First-principles data

According to HSE12, a sheet of ScBr3 [R-3] (1 layer) has an EA of 3.50 eV.
At the r2SCAN level, a (010) slab of yttrium sulfide Y2S3 [Pnma, orthorhombic] (slab thickness = 5.7 Å) shows an EA of 3.68 eV.
According to HISS, a (100) slab of Al1 B1 P2 [Pmn2_1, orthorhombic] (slab thickness = 8.6 Å) has an EA of 3.60 eV.
At the LDA level, a (100) slab of As1 Cu1 Se2 [Pna2_1, orthorhombic] (slab thickness = 7.6 Å) shows an EA of 4.67 eV.
At the r2SCAN level, a (010) slab of lead cadmium tin selenide Pb2Cd2SnSe5 [R-3m, rhombohedral] (slab thickness = 8.4 Å) shows an EA of 3.64 eV.
At the LDA level, a (010) slab of Hg3 Se1 Te4 Zn2 [Imm2, orthorhombic] (slab thickness = 8.9 Å) shows an EA of 4.33 eV.
According to HISS, a 2D form of manganese palladium oxide MnPdO4 [C2/m, monoclinic] (2-layer) (remark: not the ground state) has an EA of 6.27 eV.
According to PBEsol, a (11-20) slab of strontium bismuth iodide Sr2BiI [R-3m, rhombohedral] (slab thickness = 9.7 Å) has an EA of 2.88 eV.
According to PBEsol, a (11-20) slab of Al3 In1 P2 Sb2 [R3m, rhombohedral] (slab thickness = 4.2 Å) has an EA of 3.78 eV.
According to r2SCAN, the (110) surface of Pb3Sn2Se2Te3 [C2/m] (8.3 Å film) has an EA of 3.79 eV.
At the HSEsol level, a 2D form of calcium manganese iodide Ca2MnI6 [P-31m, trigonal] (1L) shows an EA of 2.88 eV.
At the PBEsol level, a neutral Se-site vacancy (V(Se)) (next to 2 Pt and 1 Te) in a sheet of Pt1 Se4 Te1 (supercell of 36 atoms) shows an EA of 4.78 eV.
According to r2SCAN, a (100) slab of beryllium mercury telluride BeHg3Te4 [I-42m, tetragonal] (slab thickness = 6.3 Å) has an EA of 4.24 eV.
According to HSE06+D3(BJ), a 2D form of ordered GaTe0.5Se0.5 [C2/m, monoclinic] (3-layer) has an EA of 3.86 eV.
At the PBEsol level, a sheet of CaOBr shows an EA of 4.48 eV.
According to TASK, a (100) slab of potassium tin hydride KSnH [Ama2, orthorhombic] (slab thickness = 14.0 Å) has an EA of 2.24 eV.